Compound, Space group, System, Method, Remark, Surface energy [J/m2]
RbCuFCl2, I4/mcm, "(100)-oriented surface, film thickness 10.9 Å", HSE12s, doubtful: it includes the strain energy of another functional's geometry, 0.17
Sr2Au2Sb, Immm, "(010)-oriented surface, film thickness 9.9 Å", HSE, doubtful: it includes the strain energy of another functional's geometry, 0.38
HfNbSn, I4/mmm, "(001)-oriented surface, film thickness 7.6 Å", HSE, doubtful: it includes the strain energy of another functional's geometry, 1.22
Ca5RhPd4, P4/mmm, "(110)-oriented surface, film thickness 9.9 Å", SevenNet-0 (machine-learned potential), -, 0.61
CsH, P63/mmc, "(10-10) surface, 14.9 Å film", DFT-LDA, -, 0.25
BiInSe3, Pnma, "(100)-oriented surface, film thickness 9.8 Å", SevenNet-0 (machine-learned potential), -, 0.15
ordered Cd0.5Zn0.5O, Pna2_1, "(100)-oriented surface, film thickness 11.8 Å", GGA-PBEsol, -, 0.86
La5SiTe4, I4/m, "(001) surface, 12.7 Å film", GGA-PBEsol, -, 0.51
Hf2FeIn, P4/mmm, "(110)-oriented surface, film thickness 8.6 Å", WC, doubtful: it includes the strain energy of another functional's geometry, 1.66
tantalum dihydride, Fm-3m, "(111)-oriented surface, film thickness 20.8 Å", r²SCAN, -, 1.04
Ni2In3, P-3m1, "(11-20)-oriented surface, film thickness 6.5 Å", HSE, doubtful: it includes the strain energy of another functional's geometry, 1.08
Ag3Te, Pm-3m, "(311)-oriented surface, film thickness 7.7 Å", GGA-PBEsol, -, 0.44